We ran PBEsol on the (010) facet of YbPd2Si in Pnma (film 10.3 angstroms in thickness) and found that its density of electronic states g(E) within roughly 0.2 eV on either side of the Fermi level is 2.773 states/eV per atom.
We ran HSE06 on the (110) facet of ordered Hf0.2Ti0.8C in I4/mmm (film 8.7 angstroms in thickness) and found that its density of electronic states g(E) within roughly 0.2 eV on either side of the Fermi level is 0.111 states/eV per atom.